First-principles data

| Compound | Space group | Case | Functional | Remark | Surface energy [J/m²] |
|---|---|---|---|---|---|
| InNb₄Ti | Cmmm | (151) surface | DFT-r2SCAN | - | 2.1 |
| ZrFe3 | Pm-3m | (211) surface | DFT-r2SCAN | perhaps lowered by a distortion | 1.6 |
| Mo₂TeSe₃ | P3m1 | (112̄0) surface | r2SCAN+rVV10 | - | 1.7 |
| PdCu5Al2 | Pbam | (120) surface | DFT-r2SCAN | - | 1.7 |
| Hf3RhO | Cmcm | (130) surface | DFT-r2SCAN | - | 1.8 |
| Rh₅Y | P6/mmm | (213̄1) surface | DFT-r2SCAN | - | 2.0 |
| SnFeLaSrO₆ | Pc | (113̄) surface | r2SCAN+U | - | 1.3 |
| 15R-zinc sulphide | - | (112̄0) surface | r2SCAN+rVV10 | - | 0.7 |
| Cs₄O | I4₁/amd | (101) surface | r2SCAN+rVV10 | - | 0.1 |
| ScTiRu2 | Fm-3m | (211) surface | DFT-r2SCAN | - | 2.5 |
| Ca2Si5N8 | Cc | (001) surface | r2SCAN+rVV10 | may be polar | 2.4 |
| La3P2S | Immm | (010) surface | r2SCAN+rVV10 | - | 0.8 |
| YPtSb | F-43m | (100) surface | DFT-r2SCAN | - | 1.2 |
| InTi₂N | P6₃/mmc | (101̄0) surface | DFT-r2SCAN | - | 1.5 |
| Sc9Al3N2 | P-3m1 | (10-10) surface | DFT-r2SCAN | - | 1.5 |
| Ga₂Fe₆B | P6̄2m | (213̄0) surface | DFT-r2SCAN | - | 2.0 |